InMe3 adsorbed on Si(111), with one F on each top Si atom, coverage 0.87 per nm², intact
functional: r2SCAN+rVV10
remark: an idealized termination
shortest In-F bond length between adsorbate and surface: 2.69 Å